Simulation summary

- amorphous GeSe, reaction Ge-Se + HF → Ge-F + H-Se of one molecule with one Ge-Se bond, at one 2.4 Å bond picked as typical, with the attacked Ge bonded to 4 Se, and the leaving Se to 2 Ge at an angle of 98° to the bond: transition-state theory on r2SCAN+rVV10 (remark: not checked against measurements; a learned potential made the glass; the highest of 2 saddles; no tunnelling or back reaction) log10 of the prefactor in s⁻¹ (including the zero-point term, 25 °C) 14.1, log10 of the rate constant in s⁻¹ (once the molecule is beside the bond, 400 °C) 3.1, log10 of the rate per bond in s⁻¹ (in equilibrium with the gas at 1 bar, 400 °C) -1.9, log10 of the prefactor in s⁻¹ (including the zero-point term, 400 °C) 13.2, log10 of the rate constant in s⁻¹ (once the molecule is beside the bond, 900 °C) 7.1, log10 of the rate per bond in s⁻¹ (in equilibrium with the gas at 1 bar, 900 °C) 1.6